Calculated properties

| Compound | Symmetry | System | Theory | Remark | Result |
|---|---|---|---|---|---|
| Pt (platinum) | #225 | oxygen interstitial defect, in equilibrium with O2 at 1 bar, compound phases excluded | r2SCAN+rVV10 on rescaled r2SCAN geometries | the same calculation in r2SCAN missed its lab check on heats of solution; run without spin, though r2SCAN would give the crystal moments | log10 of the solubility in O atoms per host atom (100 °C) -24.3; log10 of the solubility in O atoms per host atom (400 °C) -15.5; log10 of the solubility in O atoms per host atom (800 °C) -11.4 |
| TiSi2 (titanium disilicide) | #70 | oxygen interstitial defect, P_H2O = P_H2 = 1 bar, solid solution only, compounds not considered | r2SCAN+rVV10 on rescaled r2SCAN geometries | not checked against measurements | log10 of the solubility in O atoms per host atom (100 °C) -17.8; log10 of the solubility in O atoms per host atom (400 °C) -10.7; log10 of the solubility in O atoms per host atom (800 °C) -7.3 |
| Nb (niobium) | #229 | O at a vacancy trap site, equilibrated vacancies, P_O2 = 1 bar, provided no compound phase forms | RPBE on rescaled r2SCAN geometries | not checked against measurements; beyond the dilute limit, so only a formal value | log10 of the solubility in O atoms per host atom (100 °C) 16.8; log10 of the solubility in O atoms per host atom (400 °C) 7.6; log10 of the solubility in O atoms per host atom (800 °C) 3.4 |
| NbAl3 (niobium trialuminide) | #139 | oxygen interstitial defect, in equilibrium with O2 at 1 bar, compound phases excluded | r2SCAN+rVV10 on rescaled r2SCAN geometries | not checked against measurements; beyond the dilute limit, so only a formal value | log10 of the solubility in O atoms per host atom (100 °C) 17.9; log10 of the solubility in O atoms per host atom (400 °C) 7.9; log10 of the solubility in O atoms per host atom (800 °C) 3.3 |
| Mo (molybdenum) | #229 | oxygen interstitial defect, in equilibrium with O2 at 1 bar, compound phases excluded | DFT (r2SCAN) | this method missed its lab check on heats of solution; beyond the dilute limit, so only a formal value | log10 of the solubility in O atoms per host atom (100 °C) -0.4; log10 of the solubility in O atoms per host atom (400 °C) -1.6 |
| Ni3Al | Pm-3m | interstitial O, under 1 bar each of H2O and H2, if no compound forms | RPBE on rescaled r2SCAN geometries | not checked against measurements; run without spin, though r2SCAN would give the crystal moments | log10 of the solubility in O atoms per host atom (100 °C) -32.2; log10 of the solubility in O atoms per host atom (400 °C) -18.8; log10 of the solubility in O atoms per host atom (800 °C) -12.5 |
| Ir (iridium) | #225 | oxygen interstitial defect, P_H2O = P_H2 = 1 bar, solid solution only, compounds not considered | r2SCAN+rVV10 on rescaled r2SCAN geometries | the same calculation in r2SCAN missed its lab check on heats of solution | log10 of the solubility in O atoms per host atom (100 °C) -63.3; log10 of the solubility in O atoms per host atom (400 °C) -36.1; log10 of the solubility in O atoms per host atom (800 °C) -23.3 |
| Co (cobalt) | #194 | O at a vacancy trap site, 1 bar O2 atmosphere, ferromagnetic host with equilibrium vacancy content, ignoring any compound formation | RPBE | not checked against measurements | log10 of the solubility in O atoms per host atom (100 °C) -17.4; log10 of the solubility in O atoms per host atom (400 °C) -11.3; log10 of the solubility in O atoms per host atom (800 °C) -8.4 |
| Ru2Al3 | #139 | oxygen interstitial defect, P_H2O = P_H2 = 1 bar, solid solution only, compounds not considered | DFT (r2SCAN) | not checked against measurements | log10 of the solubility in O atoms per host atom (100 °C) -17.3; log10 of the solubility in O atoms per host atom (400 °C) -10.4; log10 of the solubility in O atoms per host atom (800 °C) -7.1 |
| Mo3Si | Pm-3n | interstitial O, under 1 bar of O2, if no compound forms | RPBE on rescaled r2SCAN geometries | not checked against measurements | log10 of the solubility in O atoms per host atom (100 °C) -18.0; log10 of the solubility in O atoms per host atom (400 °C) -11.9; log10 of the solubility in O atoms per host atom (800 °C) -9.1 |
| ScAl | Pm-3m | interstitial O, under 1 bar each of H2O and H2, if no compound forms | DFT (r2SCAN) | not checked against measurements; beyond the dilute limit, so only a formal value | log10 of the solubility in O atoms per host atom (100 °C) 33.7; log10 of the solubility in O atoms per host atom (400 °C) 17.9; log10 of the solubility in O atoms per host atom (800 °C) 10.7 |
| Ru (ruthenium) | #194 | O at a vacancy trap site, equilibrated vacancies, P_O2 = 1 bar, provided no compound phase forms | PBEsol on rescaled r2SCAN geometries | not checked against measurements | log10 of the solubility in O atoms per host atom (100 °C) -25.5; log10 of the solubility in O atoms per host atom (400 °C) -16.1; log10 of the solubility in O atoms per host atom (800 °C) -11.7 |
| Ag | Fm-3m | O trapped at a vacancy, vacancies in equilibrium, under 1 bar each of H2O and H2, if no compound forms | RPBE on rescaled r2SCAN geometries | not checked against measurements | log10 of the solubility in O atoms per host atom (100 °C) -40.5; log10 of the solubility in O atoms per host atom (400 °C) -22.6; log10 of the solubility in O atoms per host atom (800 °C) -14.2 |
| NiAl | Pm-3m | interstitial O, under 1 bar each of H2O and H2, if no compound forms | r2SCAN+rVV10 on rescaled r2SCAN geometries | not checked against measurements | log10 of the solubility in O atoms per host atom (100 °C) -23.5; log10 of the solubility in O atoms per host atom (400 °C) -13.3; log10 of the solubility in O atoms per host atom (800 °C) -8.4 |
| CoAl (cobalt aluminide) | #221 | oxygen interstitial defect, in equilibrium with O2 at 1 bar, compound phases excluded | RPBE on rescaled r2SCAN geometries | not checked against measurements; run without spin, though r2SCAN would give the crystal moments | log10 of the solubility in O atoms per host atom (100 °C) -9.5; log10 of the solubility in O atoms per host atom (400 °C) -7.1; log10 of the solubility in O atoms per host atom (800 °C) -5.9 |
| TiSi | Pnma | interstitial O, under 1 bar of O2, if no compound forms | RPBE on rescaled r2SCAN geometries | not checked against measurements; beyond the dilute limit, so only a formal value | log10 of the solubility in O atoms per host atom (100 °C) 6.2; log10 of the solubility in O atoms per host atom (400 °C) 1.4; log10 of the solubility in O atoms per host atom (800 °C) -0.8 |